- (101) surface of α-cristobalite SiO$_2$ with 4.9 Q³ silanols/nm², band of the umbrella of CH3 bonded to C (mixed with the wag of CH2 bonded to C and O; 3 modes per cell) at the reacting site after the step O-H* + Hf(OEt)4 → O-Hf(OEt)3* + EtOH, supercell cross-section 1.6 nm²: DFT (PBEsol) (remark: such values missed their lab check in r2SCAN+rVV10; the product may have lower forms) intensity-weighted mean harmonic frequency 1320 1/cm